DFT results

A neutral Y vacancy defect (site 2 of 2) in MoY₃C₃ (#63) (28 atoms per supercell) was studied in HSE12s, where its density of states within about 0.4 eV of the Fermi level equals 0.205 states/eV per atom.
Within PBEsol, NbZrCo₄Ge₄ (#65) is found to have a formation energy of -0.41 eV/atom.
Within HSE06, the (112̄0) surface plane of Cd₃MgS₂Se₂ (#160) (thickness t = 4.2 Å) is found to have a mean distance to the nearest neighbour of 2.473 Å, a distance between the film's outermost nuclei of 2.742 Å and a shortest distance between two atoms of 2.361 Å.
Within r2SCAN, CaPdGa2Si (C2) is found to have a volume of 18.2 Å³/atom.
A Te-on-I substitution in SbSeI (#62) (Te doping level: 12.5%) was studied in rev-vdW-DF2, where its net spin moment of the cell equals 0.998 μB and its largest spin moment on one atom equals 0.308 μB.
A neutral Ru-on-Ti antisite (site 1 of 4) in Ti4RuNi3Si4 (Pm) (24-atom cell, from the pure elements) was studied in PET-OMAD-S (machine-learned potential), where its formation energy equals 1.06 eV.
A Hg-on-Au substitution (next to 4 In and 4 Sb) in BiIn₃Au₃Sb₂ (#156) (1-in-12 replacement) was studied in HSE06, where its density of states within about 0.4 eV of the Fermi level equals 0.375 states/eV per atom.
TlRuF₆ (#148) was studied in PBEsol+U, where its largest spin moment on one atom equals 2.050 μB.